First-principles data

HSE gives Sr₃Al₂O₆ (strontium aluminum oxide) (No. 167) an enthalpy of formation of -3.02 eV atom⁻¹. Measurements on Sr3Al2O6 (Pa-3) find a formation enthalpy of -844.79 kcal/mol, or -3.3303 eV/atom (298 K).

r²SCAN predicts that TiPb₄Ge₃O₁₂ (No. 166) has an atomic volume of 11.5 Å³/atom.

r2SCAN+rVV10 predicts that the (101) surface of Ga2SiPo (I-42d) (remark: may be polar) has a surface energy σ of 0.82 J/m2.

strained cells' levels (r2SCAN, without spin-orbit coupling) gives Cd₂NiO₄ (cadmium nickel oxide) (No. 12) (temperature: 600, bands: hse06, carriers: holes, doping: 19) a hole deformation potential Ξh of 2.6 eV.